First-principles data

Task: estimate the DFT (PBEsol) result for rhombohedral W₄Rh (#166).
Answer: stiffness matrix element C33 548.5 GPa, stiffness matrix element C44 99.39 GPa, unscreened plasma energy averaged over polarisation directions 5.292 eV, intraband plasma frequency ωp (E ∥ ab) 5.066 eV, c-axis Drude plasma frequency 5.716 eV and ρ0λ averaged over transport directions 7.522 10⁻¹⁶ Ω m²

Q: What does DFT (PBEsol) give for MgAl2Se4 (P-42m)?
A: The stiffness matrix element C33 is 52.64 GPa, the stiffness matrix element C44 is 22.16 GPa and the ν_VRH is 0.298.

Task: estimate the DFT (PBEsol) result for tetragonal BaZnSi₃ (#119).
Answer: stiffness matrix element C33 123.6 GPa, stiffness matrix element C44 44.86 GPa, unscreened plasma energy averaged over polarisation directions 4.819 eV, intraband plasma frequency ωp (E ∥ ab) 5.769 eV, c-axis Drude plasma frequency 1.760 eV and ρ0λ averaged over transport directions 16.33 10⁻¹⁶ Ω m²

Task: estimate the HSE06 hybrid DFT result for tetragonal Rb₂Ca₂SbBi (#99).
Answer: stiffness matrix element C33 28.59 GPa, stiffness matrix element C44 6.63 GPa, ν_VRH 0.270, speed of sound (longitudinal, polycrystalline) 2.860 km/s, transverse elastic wave velocity in the polycrystal 1.604 km/s and ΘD (elastic) 152.6 K

Task: estimate the HSE06 hybrid DFT result for tetragonal CaMgCu (#107).
Answer: stiffness matrix element C33 54.66 GPa, stiffness matrix element C44 23.30 GPa, ν_VRH 0.242, speed of sound (longitudinal, polycrystalline) 4.680 km/s, transverse elastic wave velocity in the polycrystal 2.731 km/s and ΘD (elastic) 316.5 K

Task: estimate the DFT (PBEsol) result for hexagonal TaNiAs (#189).
Answer: stiffness matrix element C33 253.2 GPa, stiffness matrix element C44 88.12 GPa, ν_VRH 0.350, speed of sound (longitudinal, polycrystalline) 4.959 km/s, transverse elastic wave velocity in the polycrystal 2.383 km/s and ΘD (elastic) 331.9 K

Task: estimate the DFT (PBEsol) result for tetragonal Y₂GaAlC (#123).
Answer: stiffness matrix element C33 195.7 GPa, stiffness matrix element C44 79.38 GPa, ν_VRH 0.212, speed of sound (longitudinal, polycrystalline) 6.155 km/s, transverse elastic wave velocity in the polycrystal 3.720 km/s and ΘD (elastic) 460.6 K

Task: estimate the DFT (PBEsol) result for hexagonal Ta₂PtAl₃ (#194).
Answer: stiffness matrix element C33 372.0 GPa, stiffness matrix element C44 111.6 GPa, ν_VRH 0.249, speed of sound (longitudinal, polycrystalline) 5.445 km/s, transverse elastic wave velocity in the polycrystal 3.149 km/s and ΘD (elastic) 419.6 K

Task: estimate the DFT (PBEsol) result for Sc2HfAu2 (P-3m1).
Answer: stiffness matrix element C33 128.8 GPa, stiffness matrix element C44 30.93 GPa, unscreened plasma energy averaged over polarisation directions 2.840 eV, intraband plasma frequency ωp (E ∥ ab) 3.119 eV, c-axis Drude plasma frequency 2.177 eV and ρ0λ averaged over transport directions 18.27 10⁻¹⁶ Ω m²

Q: What does DFT (PBEsol) give for tetragonal TaZr₄TiN₆ (#99)?
A: The stiffness matrix element C33 is 599.9 GPa, the stiffness matrix element C44 is 116.6 GPa, the ν_VRH is 0.261, the speed of sound (longitudinal, polycrystalline) is 7.692 km/s, the transverse elastic wave velocity in the polycrystal is 4.372 km/s and the ΘD (elastic) is 646.9 K.

Task: estimate the vdW-DF2 result for tetragonal Zr₂PtH₂ (#139).
Answer: stiffness matrix element C33 174.4 GPa, stiffness matrix element C44 39.98 GPa, ν_VRH 0.396, speed of sound (longitudinal, polycrystalline) 4.309 km/s, transverse elastic wave velocity in the polycrystal 1.790 km/s and ΘD (elastic) 250.0 K

Task: estimate the HSE06 hybrid DFT result for hexagonal LuAuSi (#186).
Answer: stiffness matrix element C33 125.0 GPa, stiffness matrix element C44 74.01 GPa, ν_VRH 0.270, speed of sound (longitudinal, polycrystalline) 4.089 km/s, transverse elastic wave velocity in the polycrystal 2.297 km/s and ΘD (elastic) 283.7 K

Q: What does HSE06 hybrid DFT give for trigonal Al₃N₂P (#156)?
A: The stiffness matrix element C33 is 294.9 GPa, the stiffness matrix element C44 is 67.42 GPa, the ν_VRH is 0.267, the empirically predicted hardness HV is 12.19 GPa, the speed of sound (longitudinal, polycrystalline) is 9.306 km/s and the transverse elastic wave velocity in the polycrystal is 5.249 km/s.

Task: estimate the DFT (PBEsol) result for Sc2ZnGeN4 (I-4).
Answer: stiffness matrix element C33 190.8 GPa, stiffness matrix element C44 83.83 GPa, ν_VRH 0.351, speed of sound (longitudinal, polycrystalline) 7.030 km/s, transverse elastic wave velocity in the polycrystal 3.368 km/s and ΘD (elastic) 483.0 K

Q: What does DFT (PBEsol) give for SrTa2O6 (P4/mmm)?
A: The stiffness matrix element C33 is 440.5 GPa, the stiffness matrix element C44 is 56.25 GPa, the ν_VRH is 0.300, the speed of sound (longitudinal, polycrystalline) is 6.825 km/s, the transverse elastic wave velocity in the polycrystal is 3.645 km/s and the ΘD (elastic) is 506.8 K.

Q: What does DFT (PBEsol) give for hexagonal SrPdCu₄ (#187)?
A: The stiffness matrix element C33 is 203.9 GPa, the stiffness matrix element C44 is 47.43 GPa, the ν_VRH is 0.313, the speed of sound (longitudinal, polycrystalline) is 4.574 km/s, the transverse elastic wave velocity in the polycrystal is 2.385 km/s and the ΘD (elastic) is 316.5 K.

Task: estimate the vdW-DF3-opt2 result for Zr3C2 (P-3m1).
Answer: stiffness matrix element C33 237.9 GPa, stiffness matrix element C44 29.86 GPa, ν_VRH 0.317, speed of sound (longitudinal, polycrystalline) 6.007 km/s, transverse elastic wave velocity in the polycrystal 3.112 km/s and ΘD (elastic) 416.3 K

Q: What does rVV10 give for HfSnS3Te (P3m1)?
A: The stiffness matrix element C33 is 35.14 GPa, the stiffness matrix element C44 is 4.39 GPa and the ν_VRH is 0.319.

Q: What does DFT (PBEsol) give for hexagonal Hf₄AlB₂Te (#187)?
A: The stiffness matrix element C33 is 206.1 GPa, the stiffness matrix element C44 is 94.73 GPa, the ν_VRH is 0.229, the speed of sound (longitudinal, polycrystalline) is 4.666 km/s, the transverse elastic wave velocity in the polycrystal is 2.767 km/s and the ΘD (elastic) is 349.2 K.

Task: estimate the DFT (PBEsol) result for MgZnGeSe4 (I-4).
Answer: stiffness matrix element C33 51.95 GPa, stiffness matrix element C44 28.42 GPa, max. Γ phonon freq. (computed cell) 293.2 1/cm, ν_VRH 0.270, speed of sound (longitudinal, polycrystalline) 3.718 km/s and transverse elastic wave velocity in the polycrystal 2.086 km/s

Q: What does DFT (PBEsol) give for LaRuBN (P4/nmm)?
A: The stiffness matrix element C33 is 303.4 GPa, the stiffness matrix element C44 is 72.25 GPa, the ν_VRH is 0.346, the speed of sound (longitudinal, polycrystalline) is 5.802 km/s, the transverse elastic wave velocity in the polycrystal is 2.815 km/s and the ΘD (elastic) is 393.9 K.

Task: estimate the DFT (PBEsol) result for tetragonal WNi₃Ga₂ (#123).
Answer: stiffness matrix element C33 229.2 GPa, stiffness matrix element C44 121.8 GPa, ν_VRH 0.342, speed of sound (longitudinal, polycrystalline) 5.202 km/s, transverse elastic wave velocity in the polycrystal 2.551 km/s and ΘD (elastic) 370.7 K

Q: What does DFT (PBEsol) give for tetragonal Li₂MgHgSb₂ (#115)?
A: The stiffness matrix element C33 is 63.63 GPa, the stiffness matrix element C44 is 25.17 GPa, the ν_VRH is 0.268, the speed of sound (longitudinal, polycrystalline) is 3.581 km/s, the transverse elastic wave velocity in the polycrystal is 2.015 km/s and the ΘD (elastic) is 230.8 K.

Task: estimate the DFT (PBEsol) result for tetragonal Rb₂YbCl₄ (#139).
Answer: stiffness matrix element C33 40.70 GPa, stiffness matrix element C44 6.02 GPa, ν_VRH 0.294, speed of sound (longitudinal, polycrystalline) 3.088 km/s, transverse elastic wave velocity in the polycrystal 1.669 km/s and ΘD (elastic) 173.7 K

Task: estimate the DFT-LDA result for tetragonal Pb₂HgSnTe₄ (#99).
Answer: stiffness matrix element C33 113.0 GPa, stiffness matrix element C44 10.06 GPa, ν_VRH 0.311, speed of sound (longitudinal, polycrystalline) 3.058 km/s, transverse elastic wave velocity in the polycrystal 1.601 km/s and ΘD (elastic) 171.1 K

Q: What does DFT (PBEsol) give for tetragonal Ba₅Mg (#123)?
A: The stiffness matrix element C33 is 10.65 GPa, the stiffness matrix element C44 is 10.21 GPa, the unscreened plasma energy averaged over polarisation directions is 2.187 eV, the intraband plasma frequency ωp (E ∥ ab) is 2.434 eV, the c-axis Drude plasma frequency is 1.579 eV and the ρ0λ averaged over transport directions is 24.63 10⁻¹⁶ Ω m².

Task: estimate the HSE06 hybrid DFT result for hexagonal La₂GaAl₂Ge (#187).
Answer: stiffness matrix element C33 105.0 GPa, stiffness matrix element C44 64.74 GPa, ν_VRH 0.183, speed of sound (longitudinal, polycrystalline) 5.276 km/s, transverse elastic wave velocity in the polycrystal 3.287 km/s and ΘD (elastic) 374.1 K

Task: estimate the r2SCAN meta-GGA result for rhombohedral KBaSrO₆I (#146).
Answer: stiffness matrix element C33 102.5 GPa, stiffness matrix element C44 18.44 GPa, ν_VRH 0.288, speed of sound (longitudinal, polycrystalline) 4.191 km/s, transverse elastic wave velocity in the polycrystal 2.286 km/s and ΘD (elastic) 288.5 K

Task: estimate the DFT (PBEsol) result for tetragonal ZrMo₂N (#129).
Answer: stiffness matrix element C33 482.0 GPa, stiffness matrix element C44 91.67 GPa, ν_VRH 0.291, speed of sound (longitudinal, polycrystalline) 6.922 km/s, transverse elastic wave velocity in the polycrystal 3.755 km/s and ΘD (elastic) 521.4 K

Q: What does DFT (PBEsol) give for tetragonal ZrCdIn₂ (#123)?
A: The stiffness matrix element C33 is 155.7 GPa, the stiffness matrix element C44 is 49.21 GPa, the ν_VRH is 0.273, the speed of sound (longitudinal, polycrystalline) is 4.265 km/s, the transverse elastic wave velocity in the polycrystal is 2.385 km/s and the ΘD (elastic) is 286.7 K.

Q: What does HSE06 hybrid DFT give for rhombohedral LaSr₄ (#166)?
A: The stiffness matrix element C33 is 35.62 GPa, the stiffness matrix element C44 is 7.67 GPa, the ν_VRH is 0.236, the speed of sound (longitudinal, polycrystalline) is 2.910 km/s, the transverse elastic wave velocity in the polycrystal is 1.711 km/s and the ΘD (elastic) is 152.1 K.

Task: estimate the optB88-vdW result for tetragonal CaPdGa₂Ge (#107).
Answer: stiffness matrix element C33 108.2 GPa, stiffness matrix element C44 19.96 GPa, ν_VRH 0.353, speed of sound (longitudinal, polycrystalline) 3.885 km/s, transverse elastic wave velocity in the polycrystal 1.850 km/s and ΘD (elastic) 227.5 K